Simulation summary

crystal & space group & system & method & remark & refractive index at 589 nm, if that lies below the direct gap & birefringence at 589 nm, if that lies below the direct gap \\
\hline
MgCdSi2P4 & Pc & gap: HSE06, wavelength: 589, thickness: 500 & r²SCAN with independent particles and HSE06's gap, at 589 nm & - & 3.17 & 0.048 \\
Li₄ZrTiO₆ & C2 & gap: G0W0, wavelength: 589, thickness: 500 & r²SCAN with independent particles and G0W0's gap, at 589 nm & - & 2.00 & 0.083 \\
CaH2 & Fm-3m & gap: HSE06, wavelength: 589, thickness: 500 & r²SCAN+rVV10 with independent particles and HSE06's gap, at 589 nm & - & 1.93 & 0.000 \\
NaAs₂F₇ & Imm2 & gap: HSE06, wavelength: 589, thickness: 500 & r²SCAN+rVV10 with independent particles and HSE06's gap, at 589 nm & - & 1.61 & 0.151 \\
Lu3H2O3F & P42mc & gap: HSE06, wavelength: 589, thickness: 500 & r²SCAN+rVV10 with independent particles and HSE06's gap, at 589 nm & - & 2.03 & 0.013 \\
monoclinic Dy2O3 & C2/m & gap: HSE06, wavelength: 589, thickness: 500 & PBE with independent particles and HSE06's gap, at 589 nm & 4f levels left out & 2.04 & 0.042 \\
RbKP₂O₆ & C2 & gap: HSE06, wavelength: 589, thickness: 500 & r²SCAN with independent particles and HSE06's gap, at 589 nm & - & 1.52 & 0.022 \\
Pb2ZrVO6 & I4mm & gap: HSE06, wavelength: 589, thickness: 500 & r²SCAN+U with independent particles and HSE06's gap, at 589 nm & - & 2.36 & 0.056 \\
lambda-LaBO₃ & - & gap: HSE06, wavelength: 589, thickness: 500 & r²SCAN with independent particles and HSE06's gap, at 589 nm & - & 1.85 & 0.074 \\
CdSeO₃ & Pnma & gap: HSE06, wavelength: 589, thickness: 500 & r²SCAN with independent particles and HSE06's gap, at 589 nm & - & 2.01 & 0.136 \\
K₂Cu₂TiSe₄ & P222 & gap: HSE06, wavelength: 589, thickness: 500 & r²SCAN with independent particles and HSE06's gap, at 589 nm & - & 2.83 & 0.480 \\
LaCrO₄ & P6₂22 & gap: HSE06, wavelength: 589, thickness: 500 & r²SCAN+U with independent particles and HSE06's gap, at 589 nm & - & 2.04 & 0.197 \\
vacancy-ordered double perovskite Rb₂PtBr₆ & - & gap: HSE06, wavelength: 589, thickness: 500 & r²SCAN+rVV10 with independent particles and HSE06's gap, at 589 nm & - & 2.29 & 0.000 \\
Fr₂GeH₆ & Fm-3m & gap: HSE06, wavelength: 589, thickness: 500 & r²SCAN with independent particles and HSE06's gap, at 589 nm & - & 1.87 & 0.000 \\
Sr₂MgP₂ & P2₁/c & gap: HSE06, wavelength: 589, thickness: 500 & r²SCAN+rVV10 with independent particles and HSE06's gap, at 589 nm & - & 2.98 & 0.139 \\
CsTaB₂O₆ & Amm2 & gap: HSE06, wavelength: 589, thickness: 500 & r²SCAN with independent particles and HSE06's gap, at 589 nm & - & 1.80 & 0.047 \\